Simulation summary

[transition-state theory on HSE06-D3(BJ)//r²SCAN+rVV10] NH2/NH-terminated amorphous Si3N4 (4.3 NH2/nm², 4.3 NH/nm²), reaction [C2H3O2]* + Hf(OtBu)4 → OtBu* + [C2H3O2]Hf(OtBu)3 (Hf(OtBu)4 = tetrakis(tert-butoxo)hafnium) at a full inhibitor layer of acetic acid (bound by AcOH + NH2* → C2H3O2* + NH3; 4.3 per nm²), 1.16 nm² cell, gas at 10 Pa (remark: not checked against measurements; a higher saddle may lie on the way; crowded by its periodic images; from a constrained structure, not a true saddle; its edge-sharing tetrahedra may be unusually reactive; one patch of a glass that a learned potential made; the slab has a lower form; with estimated vibrations): log10 of the net rate per site in s⁻¹, ignoring competing reactions (150 °C) = -32.1, log10 of the net rate per site in s⁻¹, ignoring competing reactions (250 °C) = -27.3, log10 of the net rate per site in s⁻¹, ignoring competing reactions (350 °C) = -24.1
[transition-state theory on HSE06-D3(BJ)//r²SCAN+rVV10] amorphous Al2O3 with 7.2×10¹⁴ OH/cm², reaction [C6H5N]H* + MoO2Cl2 → [C6H5N]MoO2Cl* + HCl at a full inhibitor layer of aniline (bound by aniline + OH* → C6H6N* + H2O; 4.5 per nm²), less one molecule per cell,, 1.11 nm² cell, gas at 10 Pa (remark: not checked against measurements; one patch of a glass that a learned potential made; the slab has a lower form; with estimated vibrations): log10 of the net rate per site in s⁻¹, ignoring competing reactions (250 °C) = -1.3, log10 of the net rate per site in s⁻¹, ignoring competing reactions (400 °C) = -1.3, log10 of the net rate per site in s⁻¹, ignoring competing reactions (550 °C) = -1.3
[transition-state theory on optB88-vdW//r²SCAN+rVV10] clean (0001) facet of Ru, reaction [C4H9S]* + Ru(cymene)(chd) → [C4H9S]Ru(cymene)* + chd (Ru(cymene)(chd) = (1,3-cyclohexadiene)(p-cymene)ruthenium) at a full inhibitor layer of butanethiol (bound by BuSH → C4H9S* + ½ H2; 5.7 per nm²), 1.57 nm² cell, gas at 10 Pa (remark: not checked against measurements; from a constrained structure, not a true saddle; the final products' energy is unknown; with estimated vibrations): log10 of the net rate per site in s⁻¹, ignoring competing reactions (150 °C) = -87.9, log10 of the net rate per site in s⁻¹, ignoring competing reactions (250 °C) = -71.7, log10 of the net rate per site in s⁻¹, ignoring competing reactions (350 °C) = -60.6
[transition-state theory on optB88-vdW//r²SCAN+rVV10] amorphous SiO2 with 4.1×10¹⁴ OH/cm², reaction O-H* + acetone → O-(acetone·H)*, 1.45 nm² cell, gas at 10 Pa (remark: r2SCAN+rVV10 missed its lab check on sticking probabilities; one patch of a glass that a learned potential made; the product can fall back, so it assumes a further step that takes 1 s; the slab has a lower form): log10 of the net rate per site in s⁻¹, ignoring competing reactions (150 °C) = -10.6, log10 of the net rate per site in s⁻¹, ignoring competing reactions (250 °C) = -10.4, log10 of the net rate per site in s⁻¹, ignoring competing reactions (350 °C) = -11.1, log10 of the net rate per site in s⁻¹, ignoring competing reactions (450 °C) = -11.6
[transition-state theory on r²SCAN+rVV10] bare W(110), reaction HfCl4 → HfCl3* + Cl* at a full inhibitor layer of diethyl sulfide (bound by Et2S → C2H5S* + C2H5*; 2.7 per nm²), less one molecule per cell,, 1.48 nm² cell, gas at 10 Pa (remark: not checked against measurements; the product can fall back, so it assumes a further step that takes 1 s; with estimated vibrations): log10 of the net rate per site in s⁻¹, ignoring competing reactions (150 °C) = -3.8, log10 of the net rate per site in s⁻¹, ignoring competing reactions (250 °C) = -3.0, log10 of the net rate per site in s⁻¹, ignoring competing reactions (350 °C) = -2.4
[transition-state theory on r²SCAN+rVV10] pristine (100) surface of TiN, reaction [C4H9S]* + SiH2I2 → I* + [C4H9S]SiH2I at a full inhibitor layer of butanethiol (bound by BuSH → C4H9S* + ½ H2; 5.6 per nm²), 1.78 nm² cell, gas at 10 Pa (remark: not checked against measurements; a higher saddle may lie on the way; an unconfirmed saddle; other bonds change too; the reference layer relaxed to a lower form; with estimated vibrations): log10 of the net rate per site in s⁻¹, ignoring competing reactions (250 °C) = -15.5, log10 of the net rate per site in s⁻¹, ignoring competing reactions (400 °C) = -12.0, log10 of the net rate per site in s⁻¹, ignoring competing reactions (550 °C) = -9.7
[transition-state theory on ωB97M-V//r²SCAN+rVV10] amorphous HfO2 with 6.7×10¹⁴ OH/cm², reaction [C6H6N]* + HfCl4 → Cl* + [C6H6N]HfCl3 at a full inhibitor layer of aniline (bound by aniline + OH* → C6H6N* + H2O; 4.2 per nm²), less one molecule per cell,, 1.19 nm² cell, gas at 10 Pa (remark: not checked against measurements; from a constrained structure, not a true saddle; one patch of a glass that a learned potential made; the products lie above the transition state; with estimated vibrations): log10 of the net rate per site in s⁻¹, ignoring competing reactions (150 °C) = 2.2, log10 of the net rate per site in s⁻¹, ignoring competing reactions (250 °C) = 1.5, log10 of the net rate per site in s⁻¹, ignoring competing reactions (350 °C) = 1.0
[transition-state theory on r²SCAN+rVV10] clean (111) facet of Cu, reaction [C5H7O2]* + AlMe2(OiPr) → Me* + [C5H7O2]AlMe(OiPr)* (AlMe2(OiPr) = isopropoxodimethylaluminium) at a full inhibitor layer of acetylacetone (enol) (bound by Hacac → C5H7O2* + ½ H2; 2.7 per nm²), 1.48 nm² cell, gas at 10 Pa (remark: not checked against measurements; a product has no bond to the surface, and might desorb; from a constrained structure, not a true saddle; with estimated vibrations): log10 of the net rate per site in s⁻¹, ignoring competing reactions (150 °C) = 4.4, log10 of the net rate per site in s⁻¹, ignoring competing reactions (250 °C) = 4.3, log10 of the net rate per site in s⁻¹, ignoring competing reactions (350 °C) = 4.2
[transition-state theory on optB88-vdW//r²SCAN+rVV10] amorphous TiO2 with 4.1×10¹⁴ OH/cm², reaction C6H6N* + H2O → aniline + OH* at a full inhibitor layer of aniline (bound by aniline + OH* → C6H6N* + H2O; 2.7 per nm²), 1.46 nm² cell, gas at 10 Pa (remark: r2SCAN+rVV10 missed its lab check on layers' densities and losses; a lower path may exist; one patch of a glass that a learned potential made): log10 of the net rate per site in s⁻¹, ignoring competing reactions (150 °C) = 3.1, log10 of the net rate per site in s⁻¹, ignoring competing reactions (250 °C) = 2.6, log10 of the net rate per site in s⁻¹, ignoring competing reactions (350 °C) = 2.4, log10 of the net rate per site in s⁻¹, ignoring competing reactions (450 °C) = 2.2